First-principles data

| Crystal | System | Method | Remark | Net spin on the atom (in its Voronoi cell) [electrons] |
|---|---|---|---|---|
| monoclinic HfO$_2$ | La-on-Hf substitution, charge +2, spin 3/2, about C1 symmetry, nucleus: Hf with 7 O at 2.05 to 2.18 Å, 7.86 Å from the atom with the most spin | r²SCAN on HSE06 geometries | a lower, rearranged state exists | -0.020 |
| 4H-SiC | complex of a Mg-on-Si substitution and Si on the C site, 4H polytype, charge +1, spin 1/2, on the hexagonal site of Si and the quasi-cubic site of C, about Cs symmetry, nucleus: Si with 3 Si at 2.30 to 2.47 Å, 2 C at 2.31 to 2.33 Å and 1 Mg at 2.46 Å, part of the defect and with the most spin | PBEsol on HSE06 geometries | this charge is never the stable one | 0.174 |